DFT results

low-density a-InGaZnO4 model with ρ = 5.24 g·cm⁻³, O atom (bonded to 2 Ga and 2 Zn; 2.96 Å from the defect) at interstitial H (charge -1; as H on metal; nearest metals In at 1.7 Å, Ga at 2.7 Å, Zn at 3.0 Å, Zn at 3.3 Å and Ga at 3.5 Å) by r2SCAN meta-GGA (remark: not checked against measurements; a learned potential made the glass; usually not the lowest form at this charge; without the cell's charged background, about 0.2 eV higher per unit of positive charge; with the core hole its sign may differ) => initial-state O 1s binding-energy shift (relative to its element's mean in the defect-free film) 0.35 eV, initial-state O 1s binding-energy shift (relative to the same atom without the defect) -0.01 eV